{"compound": "Sn2SiGeS4Se4", "space_group": "P-1", "method": "rev-vdW-DF2", "energy of mixing from SnGeS2Se2 and SnSiS2Se2 in the C2/m structure [meV/atom]": -1.897}